Q: What does r2SCAN+rVV10+SOC give for Cs1 S2 Sc1 (space group R3m) (remark: doubtful)?
A: The direction-averaged hole mass m_h (harmonic mean) is 0.614 m_0.

Q: What does SevenNet-l3i5 (machine-learned potential) give for the (10-10) facet of Cr1 Nb1 Si1 (space group P-62m) (22.8 Å film)?
A: The surface energy per unit area is 2.36 J m-2.

Q: What does PET-MAD-S 1.6 (machine-learned potential) give for the (11-20) facet of Ca2 F2 S1 (space group P-3m1) (9.7 Å film)?
A: The surface energy per unit area is 0.82 J m-2.

Task: estimate the optPBE-vdW result for Hf substituting for Y in Y2Fe3Al (space group R-3m) (1 in 8).
Answer: D(E) averaged from about 0.4 eV below to about 0.4 eV above E_F 0.946 states/eV per atom, spin polarisation in the vicinity of the Fermi level -19.04 %, total magnetic moment per cell 14.08 μ_B and largest local magnetic moment (spin contribution) 1.534 μ_B

Task: estimate the vdW-DF3-opt2 result for Pt3 Ti2 (space group Cmcm).
Answer: D(E) averaged from about 0.2 eV below to about 0.2 eV above E_F 0.647 states/eV per atom

Q: What does DFT-r2SCAN give for a neutral Ti vacancy (VTi) (11-fold site) in Ni4 P4 Ti5 (space group P-1) (26-atom cell, from the pure elements)?
A: The energy of formation is 3.23 eV.

Q: What does r2SCAN+D3(BJ) give for MgMoF6 (space group C2/m)?
A: The volume per atom is 12.6 Å³ per atom.

Q: What does TASK give for a Sb atom occupying a Se lattice site (SbSe) (site 4 of 4) in S2 Se4 Zr3 (space group P3m1) (1 in 16) (remark: doubtful: the moment doesn't fit the electron count, so bands are partly filled on this k-mesh)?
A: The total magnetic moment per cell is 0.585 μ_B and the largest local magnetic moment (spin contribution) is 0.145 μ_B.

Q: What does DFT-PBEsol give for Cr2Pd4AgAu (space group I4/mmm)?
A: The volume per atom is 14.8 Å³ per atom.

Q: What does HISS give for the (11-20) facet of Co1 Cu1 S2 (space group R-3m) (5.0 Å film) (remark: doubtful: it includes the strain energy of another functional's geometry)?
A: The surface energy per unit area is 1.05 J m-2.

Task: estimate the SG4 result for the (100) facet of Hf1 Mo1 Zr1 (space group I4mm) (8.4 Å film) (remark: doubtful: it includes the strain energy of another functional's geometry).
Answer: surface energy per unit area 2.16 J m-2

Task: estimate the DFT-PBEsol result for the (11-20) facet of S1 Sb2 Sc3 (space group P-3m1) (7.8 Å film).
Answer: theoretical E_gap 0.00 eV

Q: What does DFT-r2SCAN give for the (10-10) surface of Sc3IrO (space group R-3c) (7.0 Å film)?
A: The surface energy per unit area is 1.41 J m-2.

Q: What does rVV10 give for S6 Ta1 W2 (space group Cm)?
A: The D(E) averaged from about 0.2 eV below to about 0.2 eV above E_F is 0.321 states/eV per atom.

Task: estimate the HISS result for the (100) facet of Ag3AsS4 (silver tetrathioarsenate) (space group Pmn21) (3.9 Å film).
Answer: ionization potential (IP) 6.47 eV

Q: What does DFT-r2SCAN give for a thin (010)-oriented layer of CdGeN2 (cadmium germanium nitride) (about 14 Å thick (on the ordered crystal's own axes))?
A: The CBM depth below vacuum is 4.63 eV.

Task: estimate the DFT-r2SCAN result for the (11-20) surface of MgBeZn2Te4 (space group P3m1) (10.6 Å film).
Answer: CBM depth below vacuum 3.00 eV

Task: estimate the mBEEF result for Ir4 Nb5 Pd1 (space group P4/mmm) (remark: doubtful: it includes the strain energy of another functional's geometry).
Answer: formation energy per atom -0.54 eV/atom

Q: What does DFT-HSE06 give for the (100) surface of NbPt6Ni2 (space group C2/m) (16.5 Å film)?
A: The D(E) averaged from about 0.2 eV below to about 0.2 eV above E_F is 0.579 states/eV per atom.

Task: estimate the r2SCAN+rVV10 result for an Ag atom occupying a Cd lattice site (AgCd) in Cd1 Ge2 Mg1 P4 (space group I-4) (1 in 5) (remark: doubtful: the moment doesn't fit the electron count, so bands are partly filled on this k-mesh).
Answer: total magnetic moment per cell 0.750 μ_B and largest local magnetic moment (spin contribution) 0.099 μ_B

Q: What does DFT-HSE06 give for Ga1 Ir1 Mg1 Ni1 (space group F-43m)?
A: The formation energy per atom is -0.49 eV/atom.

Q: What does DFT-HSE06 give for In1 Sn1 (space group I41/amd)?
A: The average band velocity magnitude at E_F is 13.60 10⁵ m/s.

Q: What does r2SCAN+SOC give for Ru6 V5 Zn1 (space group Cmmm)?
A: The formation energy per atom is -0.34 eV/atom.

Q: What does r2SCAN+SOC give for Zn substituting for Cu in CuHf2Bi3 (space group P-4m2) (1 in 4)?
A: The D(E) averaged from about 0.4 eV below to about 0.4 eV above E_F is 0.501 states/eV per atom.